First-principles data

melt-quenched amorphous InGaZnO₄ (quench rate 270 K/ps), In atom (bonded to 6 O at 2.16 to 2.23 Å), defect-free, quenched sample 1 by LAK on r²SCAN geometries (remark: such values missed their lab check, which had only other elements; a learned potential made the glass) -> ¹¹⁵In C_Q 153 MHz